Computed values

a vacancy of B beside an adatom of H in free-standing monolayer h-BN; DFT-HSE06 (remark: such sites, shapes and spins missed their lab check); shortest H–N interatomic distance at charge -2 1.04 Å; QB(H) at q = -2 0.55 e